Simulation summary

Formula & Space group & Case & Functional & Remark & Result \\
\hline
RbLa2TlSe4 & P-6m2 & - & PBEsol & without LO-TO splitting & highest optical phonon frequency at Γ 186 1/cm \\
rhombohedral Co2NiAl2 & R3m & - & r2SCAN & without LO-TO splitting & highest optical phonon frequency at Γ 378 1/cm \\
triclinic YLuB2 & P-1 & - & PET-OMAD-S (machine-learned potential) & - & incompressibility 82 GPa \\
rhombohedral Sr2Au3Sn & R-3m & - & PET-OMat-S (machine-learned potential) & without LO-TO splitting & highest optical phonon frequency at Γ 149 1/cm \\
tetragonal MoCuAl2 & P4/mmm & - & HSE06 & - & average volume per atom 14.0 Å³/atom \\
ZrSi2O6 & P-31m & on the lattice of ZrGe2O6 & revPBE0 & - & computed Eg 5.69 eV \\
Zr2BS MAX phase & - & - & PBEsol & - & computed Eg 0.00 eV \\
WTiZrSnS8 & P-1 & - & GFN1-xTB (tight binding) & - & computed Eg 0.00 eV \\
tetragonal Cu3Si (tricopper silicide) & I4/mmm & - & r2SCAN+SOC & - & average volume per atom 11.6 Å³/atom \\
tetragonal Ti3Pt4 & I4/mmm & under uniaxial strain of +1.6% in the [100] direction & HSE06 & without LO-TO splitting & highest optical phonon frequency at Γ 286 1/cm \\
monoclinic Sr4Pd3PtAs4 & C2 & - & r2SCAN & - & density 6.904 g/cc; mean distance to the closest neighbouring atom 2.751 Å; a-axis lattice constant 6.108 Å; lattice parameter b 15.02 Å; c lattice constant 6.107 Å; conventional-cell β 90.65 degrees \\
tetragonal Ti5Cu3 & P-4m2 & - & PET-OMat-S (machine-learned potential) & - & C44 45.06 GPa; ν (Hill average) 0.290; longitudinal acoustic velocity (polycrystalline average) 5.736 km s⁻¹; polycrystalline transverse sound velocity 3.121 km s⁻¹; θD^el 421.5 K \\
ZrPb2S3Se3 & P3m1 & - & r2SCAN & doubtful: the gap is so narrow that the bands may be crossed or inverted & computed min. direct gap 0.376 eV \\
Hf2Si & P63/mmc & - & LDA & - & D(E) averaged from about 0.2 eV below to about 0.2 eV above EF 0.432 states/eV per atom \\
In2AlAs2Sb & Cm & - & r2SCAN & - & a-axis lattice constant 14.32 Å; lattice parameter b 4.312 Å; c lattice constant 6.103 Å; density 5.132 g/cc; mean distance to the closest neighbouring atom 2.565 Å; conventional-cell β 114.9 degrees \\
monoclinic Ca3WO6 (tricalcium tungstate) & C2/m & uniaxial strain ∥ [100]: +3%, transverse dimensions constant & AK13 & - & average electronic part of the relative permittivity 3.773; directionally averaged long-wavelength refractive index 1.942 \\